DFT results

1. IrCp(CO)2 adsorbed on Ir(111) precovered with 3.7 NH per nm², 1.61 nm² cell: r2SCAN+rVV10//rev-vdW-DF2 (remark: the same calculation in rev-vdW-DF2 missed its lab check on clean surfaces; an adsorbate's ring lies on the surface, and has nearly left its metal; the layer has a lower arrangement that the search missed; the search may have missed a lower arrangement of the layer) adsorption energy (negative if bound) -3.43 eV, change in adsorption energy from the clean surface (positive if weaker) 0.65 eV
2. Sn(CH3)3(OH)···H2O precursor complex on the gas-phase protolysis pathway to Sn(CH3)2(OH)2 + CH4, in the singlet electronic state: r2SCAN-D4//ωB97X-D3(BJ) (remark: not checked against measurements) enthalpy at 298 K relative to the separated reactants -31.1 kJ/mol
3. aqueous [Sn(C2H8NO)2(OH)2]²⁺, seesaw, singlet, ligand bound by 2 alcohol OH, protonated at amine N ×2 and coordinated alcohol O ×2; ligand, in any protonation state: ethanolamine: B3LYP-D4/C-PCM with 12 explicit outer waters mean bond length from Sn to the ligand's alcohol OH 2.571 Å, mean bond length from Sn to hydroxide 2.118 Å, number of hydrogen bonds donated to the outer waters 7, number of hydrogen bonds accepted from the outer waters 2
4. amorphous In-Ga-O with In:Ga = 3:1, In atom (bonded to 6 O at 2.10 to 2.27 Å), defect-free, melt-quenched sample 6: r2SCAN with semicore states (remark: such values missed their lab check, which had only other elements; a learned potential made the glass) quadrupole coupling C_Q of ¹¹⁵In 208 MHz
5. Al(CH2CHCH2)I2 adsorbate on NiAl(100), Al-terminated: RPBE//rev-vdW-DF2 (remark: the same calculation in rev-vdW-DF2 missed its lab check) adsorption energy (negative if bound) -2.22 eV, formation energy (against Al(s), CH4(g), HI(g) and H2(g)) -0.41 eV
6. amorphous Ga-Zn-O with Ga:Zn = 2:1, Zn atom (neighbours O at 1.92, 2.12, 2.23 and 2.32 Å; H at 1.66 Å; nearest metal Ga at 2.90 Å; 1.66 Å from the defect) at interstitial H (charge -1; as H on metal; nearest metals Zn at 1.7 Å, Ga at 1.7 Å, Ga at 3.2 Å, Ga at 3.3 Å and Ga at 3.4 Å): DFT-r2SCAN (remark: not checked against measurements; a learned potential made the glass; usually not the lowest form at this charge; includes a lasting rearrangement of the glass; without the cell's charged background, about 0.2 eV higher per unit of positive charge; with the core hole its sign may differ) initial-state Zn 1s binding-energy shift (relative to its element's mean in the defect-free film) 0.57 eV, initial-state Zn 1s binding-energy shift (relative to the same atom without the defect) 0.15 eV
7. gaseous MnCp(CO)2(PH3), name: dicarbonyl(cyclopentadienyl)(phosphine)manganese: B2GP-PLYP-D3(BJ)//ωB97X-D3(BJ) (remark: not checked against measurements; the double hybrid and the other functionals disagree; another form is lower in this method; spin-contaminated) adiabatic electron affinity (the anion is in loosely held pieces) -1.63 eV
8. LaF3 surface with (0001) orientation, ligand transfer F* + GaCl3 → Cl* + GaFCl2, which hands Cl to a top La atom (originally bonded to 9 F), 1.33 nm² surface cell: rev-vdW-DF2//r2SCAN+rVV10 (remark: r2SCAN+rVV10 missed its lab check on barriers; a higher saddle may lie on the way; a lower path may exist; a more strongly bound state lies off this path) overall barrier (largest rise from any state to a later one, desorption included) 1.64 eV
9. monoclinic HfO2 (P21/c), Ca on Hf's site next to F on O's site, charge 0, spin 1/2, on the O site with 3 Hf at a mean 2.08 Å, about C1 symmetry: PBEsol on HSE06 geometries (remark: this charge is never the stable one) net spin on all the Ca atoms 0.01 electrons, net spin on all the F atoms 0.00 electrons, net spin on all the Hf atoms -0.01 electrons, net spin on all the O atoms 1.00 electrons
10. W (Im-3m, no. 229), ordered alloy with Ta substituting for 1 of 16 W atoms, W15Ta (Pm-3m), neutral cell, [100] uniaxial tension with lateral and shear stresses relaxed: DFT-r2SCAN true tensile stress (at 1% tensile strain) 4.46 GPa, true tensile stress (at 2.5% tensile strain) 10.5 GPa, true tensile stress (at 5% tensile strain) 18.6 GPa, true tensile stress (at 7.5% tensile strain) 24.9 GPa, true tensile stress (at 10% tensile strain) 29.2 GPa, true tensile stress (at 12.5% tensile strain) 31.3 GPa
11. YF3(010) with a single YF3 unit added, reaction Y(acac)2* + F* → YF(acac)2(g) at the added Y atom (originally bonded to 6 F), 1.66 nm² surface cell: r2SCAN+rVV10 (remark: not checked against measurements) desorption energy of the etch product 2.73 eV
12. In3AlAs4 (P-43m, no. 215), Fe_{i} defect, ordered alloy: r2SCAN+rVV10 with HSE06 band edges (remark: a lower state may be missing) zero phonon line (hole capture at charge +1) 0.55 eV, relaxation energy (hole capture at charge +1) 0.51 eV, mean phonon energy (hole capture at charge +1) 14 meV, lower bound on the Huang Rhys factor (hole capture at charge +1) 36.7, classical barrier to nonradiative capture (hole capture at charge +1) 0.00 eV